Simulation summary

[DFT (PBEsol)] Ba2AgZn3In4 (P-4m2), neutral H interstitial, 30-atom cell, from the pure elements: formation energy = -0.13 eV
[BEEF-vdW] MnNi3 (I4/mmm) (remark: not the ground state): magnetic moment = 1.15 μB per atom; vs experiment: MnNi3 (Pm-3m): saturation moment per atom = 1.015 μB (ordered, annealed 3 weeks at 470 C, extrapolated to infinite field and 0 K, specific magnetization)
[DFT-LDA] Ni3Cu2Ga (P-3m1), (10-10) surface, 10.3 Å film: density of states within about 0.2 eV of the Fermi level = 0.520 states/eV per atom
[MS-B86bl] (100)-oriented Hf6C3N2O surface (C2/m), 6.8 Å thin film (remark: doubtful: it includes the strain energy of another functional's geometry): surface energy = 1.89 J/m²
[r²SCAN-L] (001)-oriented Ti5NbRu6 surface (Immm), 19.5 Å thin film: density of states within about 0.2 eV of the Fermi level = 0.525 states/eV per atom
[hybrid DFT (HSE06)] Ru4RhPt3 (P4mm), (110) surface, 5.7 Å film: density of states within about 0.2 eV of the Fermi level = 0.874 states/eV per atom
[DFT (PBEsol)] Ba5Pd2Sn (Fmmm), point defect Sr_Ba (site 3 of 3), 1 of 20 replaced: lattice constant a = 12.08 Å, lattice constant b = 12.03 Å, lattice constant c = 15.67 Å, mean distance from the doped site to its 3 nearest neighbours = 3.266 Å, change in volume per atom = -0.700 %
[DFT (r2SCAN)] Sn5Ge4Si3 (P3m1), Bi substituting for Si (next to 3 Ge and 1 Sn), 1 in 9: lattice constant a = 4.256 Å, lattice constant c = 21.08 Å, mean distance from the doped site to its 4 nearest neighbours = 2.886 Å, change in volume per atom = 2.127 %
[hybrid DFT (HSE06)] ScAlO3 perovskite, point defect Fe_Al, 1 of 8 replaced: computed widest gap near the Fermi level = 3.927 eV, computed gap between filled and empty levels = 3.927 eV, net spin moment of the cell = 5 μB, largest spin moment on one atom = 4.132 μB
[hybrid DFT (HSE06)] Sn2InSbSe5 (Cmc21), two-dimensional structure, N = 2 layers: electron affinity = 3.62 eV
[r²SCAN+rVV10] SnGe3O4 (P1): energy of mixing from GeO and SnO in the Pca21 structure = -8.817 meV/atom
[hybrid DFT (HSE06)] W2MoCrN4 (P-62m) (remark: doubtful): largest spin moment on one atom = 2.306 μB